Calculated properties

Crystal & Symmetry & System & Method & Remark & Result \\
\hline
YLuAsBi & No. 160 & - & PBEsol & - & average DOS within approximately ±0.4 eV of the Fermi level 0.216 states/eV per atom \\
B27 iron monoboride(001) surface & - & 6.0 Å film & PBE & - & surface formation energy 2.70 J/m^2 \\
aluminum arsenate (AlAsO₄) & No. 82 & - & PBE & doubtful & hole effective mass (harmonic mean over directions) 6.223 m_0 \\
ilmenite NiTiO3 & R-3 & - & PBE & not the ground state & calculated band-gap energy 1.14 eV \\